| Compound | Symmetry | Functional | Result |
|---|---|---|---|
| HfFe2Ge | Fm-3m | PBEsol | shear modulus (Hill average) 115.2 GPa; Young's modulus (Hill average) 294.2 GPa; elastic constant C11 384.9 GPa; elastic constant C12 136.6 GPa; elastic constant C44 109.7 GPa; Poisson's ratio (Hill average) 0.277 |
| NiRbCsCl5 | Imm2 | r2SCAN | largest spin moment on one atom 0.837 μB |